Calculated properties

fluorinated bixbyite Y2O3(111) with 3.1 F/nm², reaction Y* + 3 F* + 3 H2(g) → Y vacancy + YH3(g) + 3 HF(g) at a top Y atom (originally bonded to 3 O and 3 F), in-plane supercell area: 1.94 nm2 by RPBE//r2SCAN+rVV10 (remark: r2SCAN+rVV10 missed its lab check on which materials etch) -> overall reaction energy per atom removed 13.21 eV
bulk LaF3 in P-3c1, etch reaction LaF3(s) + 2 CH3SH(g) → LaF(SCH3)2(g) + 2 HF(g) by HSE06-D3(BJ)//r2SCAN+rVV10 (remark: only r2SCAN+rVV10 has a lab check's verdict) -> overall reaction energy per atom removed 6.08 eV
(100) surface of β-ZrF4, reaction Zr* + 4 F* + 3 Hacnac(g) → Zr vacancy + ZrF(acnac)3(g) + 3 HF(g) (acnac = 4-iminopent-2-en-2-olate) at a top Zr atom (originally bonded to 6 F), in-plane supercell area: 1.54 nm2 by rev-vdW-DF2//r2SCAN+rVV10 (remark: r2SCAN+rVV10 missed its lab check on which materials etch) -> overall reaction energy per atom removed 3.23 eV
α-AlF3(01-12) at its sixfold-coordinated site, reaction Al* + 3 F* + DME(g) → Al vacancy + AlF3(DME)(g) (DME = 1,2-dimethoxyethane) at a top Al atom (originally bonded to 6 F), in-plane supercell area: 1.92 nm2 by HSE06-D3(BJ)//r2SCAN+rVV10 (remark: not checked against measurements) -> overall reaction energy per atom removed 3.73 eV
bulk solid SrF2 in Fm-3m, etch reaction SrF2(s) + 2 HI(g) → SrI2(g) + 2 HF(g) by r2SCAN+rVV10 -> overall reaction energy per atom removed 3.84 eV
ZnF2(110) slab, reaction Zn* + 2 F* + DME(g) → Zn vacancy + ZnF2(DME)(g) (DME = 1,2-dimethoxyethane) at a top Zn atom (originally bonded to 5 F), in-plane supercell area: 1.65 nm2 by HSE06-D3(BJ)//r2SCAN+rVV10 (remark: not checked against measurements) -> overall reaction energy per atom removed 2.56 eV
bulk solid LaCl3 in P63/m, etch reaction LaCl3(s) + 3 HBr(g) → LaBr3(g) + 3 HCl(g) by ωB97M-V//r2SCAN+rVV10 (remark: only r2SCAN+rVV10 has a lab check's verdict) -> overall reaction energy per atom removed 3.63 eV
fluorinated monoclinic ZrO2(-111), with 18.0 F per nm², reaction Zr* + 4 F* + C2H6(g) → Zr vacancy + ZrF3(C2H5)(g) + HF(g) at a top Zr atom (originally bonded to 6 F; already out on the surface, 6.4 Å from its lattice site), in a rebuilt form of the surface, 1.33 nm² cell by HSE06-D3(BJ)//r2SCAN+rVV10 (remark: r2SCAN+rVV10 missed its lab check on which materials etch; the surface has many rebuilt forms, and lower ones may exist; the surface is metastable, as it has a lower form) -> overall reaction energy per atom removed 4.78 eV